First-principles data

At the a collision-limit estimate on PBE0-D3(BJ) with Lindemann falloff level, the gas-phase reaction Ru(chd)(CO)3 → Ru(chd)(CO)2 + CO (chd: 1,3-cyclohexadiene) (remark: not checked against measurements) shows a log10 of the upper-bound first-order rate constant (s⁻¹) at 300 °C under 100 Pa of N2 of 2.3. At the a collision-limit estimate on ωB97M-V//PBE0-D3(BJ) with Lindemann falloff level, the gas-phase reaction CH3NCH2 → CH2NCH2 + H (remark: not checked against measurements) shows a log10 of the upper-bound first-order rate constant (s⁻¹) at 300 °C under 100 Pa of N2 of -17.0. At the a collision-limit estimate on ωB97M(2)//PBE0-D3(BJ) with Lindemann falloff level, the gas-phase reaction Zn(C2H5)(acac) → Zn(C2H5) + acac (acac: acetylacetonate) (remark: not checked against measurements) shows a log10 of the upper-bound first-order rate constant (s⁻¹) at 300 °C under 100 Pa of N2 of -17.3. According to a collision-limit estimate on ωB97M(2)//PBE0-D3(BJ) with Lindemann falloff, the gas-phase reaction Hdmap → CH3N(CH2)CH3 + CH3CHOH (Hdmap: 1-dimethylamino-2-propanol) (remark: not checked against measurements) has a log10 of the upper-bound first-order rate constant (s⁻¹) at 300 °C under 100 Pa of N2 of -9.8. At the a collision-limit estimate on r²SCAN-D4//PBE0-D3(BJ) with Lindemann falloff level, the gas-phase reaction Cu(dmap)2 → Cu(dmap) + dmap (dmap: 1-dimethylamino-2-propoxide) (remark: not checked against measurements) shows a log10 of the upper-bound first-order rate constant (s⁻¹) at 300 °C under 100 Pa of N2 of -11.5. At the a collision-limit estimate on PBE0-D3(BJ) with Lindemann falloff level, the gas-phase reaction MoO2(acac)2 → MoO2(acac) + acac (acac: acetylacetonate) (remark: not checked against measurements) shows a log10 of the upper-bound first-order rate constant (s⁻¹) at 300 °C under 100 Pa of N2 of -5.8. According to a collision-limit estimate on CCSD(T)//PBE0-D3(BJ) with Lindemann falloff, the gas-phase reaction ZrCpCl3 → ZrCl3 + Cp (remark: not checked against measurements) has a log10 of the upper-bound first-order rate constant (s⁻¹) at 300 °C under 100 Pa of N2 of -19.1. At the a collision-limit estimate on ωB97M(2)//PBE0-D3(BJ) with Lindemann falloff level, the gas-phase reaction Al(N(CH3)2)2(CH3O) → Al(N(CH3)2)(CH3N)(CH3O) + CH3 (remark: not checked against measurements) shows a log10 of the upper-bound first-order rate constant (s⁻¹) at 300 °C under 100 Pa of N2 of -14.0.